Simulation summary

crystal	case	theory	remark	reverse activation barrier from the separately adsorbed products [eV]
decomposition of surface-bound MoBr4 to surface-bound MoBr3 and Br on Mo(110) with 8.0 coadsorbed N atoms per nm²	surface cell area 1.12 nm²	optB88-vdW//rev-vdW-DF2	the same calculation in rev-vdW-DF2 missed its lab check on clean surfaces' barriers; an adsorbed state may be short-lived; the saddle has no imaginary mode on a rigid slab; the layer rearranges into a higher form than its reference, and a lower one may exist	0.68